Computed values

With PBEsol, we obtain for pseudomorphic V on Pt(110) (remark: the same calculation in r2SCAN+rVV10 missed its lab check on wetting; the program warned about an electronic state) a monolayer binding energy per adatom, relative to atoms in vacuum, for the first ML (> 0 if bound) of 6.83 eV.
With rev-vdW-DF2, we obtain for AlMe2Cl adsorbed on bare β-Mo2N(001) (non-dissociative adsorption, θ = 0.69 nm⁻²) (remark: the same calculation in r2SCAN+rVV10 missed its lab check; counts from the monomer, though the vapour can be largely dimers; the surface is metastable, as it has a lower form) a ΔE_ads (negative means binding) of -2.41 eV.
Calculations on adsorbed CH₃OH on Si-terminated tetragonal MoSi₂(112) with detailed balance with unit sticking on rev-vdW-DF2 (remark: this method missed its lab check on binding energies) yield a log10 k_des(200 °C) in s⁻¹ of 9.5, a log10 k_des(300 °C) in s⁻¹ of 10.6 and a log10 k_des(400 °C) in s⁻¹ of 11.4.
With PBE0-D3(BJ)/SMD//B3LYP-D4, we obtain for aqueous Al-O scission with HBr as the etching species (Al(OH)₂(H₂O)-OAl(OH)₂(H₂O) cluster for Al₂O₃) (+3 explicit H2O, 1 M etchant in already associated form, alternative to the lowest route found, entering ligand binds the metal first) (remark: this method missed its lab check; the metal has fewer neighbors than in many solids, so may react far more easily than its film; the metal may hold too few waters; ωB97M-V's barriers on metals are below measured ones; forms with a further bridge, which can be much lower, were left out) a Δ‡G at 25 °C (greatest increase from the reactants or any preceding local minimum) of 52.7 kJ mol⁻¹.
Calculations on the gas-phase dissociation Ga(O)Me⁺ → GaO⁺ + CH3 with ωB97M-V//ωB97X-D3(BJ) (remark: not checked against measurements) yield a fragmentation energy at 0 K of 3.53 eV.
Calculations on the step NH* + O* → OH* + N* on the (110) facet of W with rev-vdW-DF2 (remark: this method missed its lab check) yield a reaction barrier referenced to the separately adsorbed reactants of 1.65 eV.
Calculations on an O atom (bonded to 2 In and 1 Zn at 1.92 to 2.15 Å) in amorphous 3:1:1 indium-gallium-zinc oxide (quenched, defect-free, sample ID 1) with r2SCAN (remark: such values missed their lab check; a learned potential made the glass) yield a ¹⁷O quadrupole coupling constant (C_Q) of 4.93 MHz and an asymmetry parameter η of the electric field gradient tensor of 0.69.
Calculations on Cl on O's site in amorphous In-Ga oxide (In:Ga = 1:2) (charge -1, as a chloride ion, with two electrons trapped near it, with Cl bonded to Ga at 2.19 Å, In at 2.55 Å, In at 2.96 Å) with r2SCAN (remark: a learned potential made the glass; in a larger cell the conduction band may take its electrons) yield an ω_max of the defect (harmonic, host fixed) of 322 cm⁻¹ and a Bader partial charge on that chlorine of -0.64 e.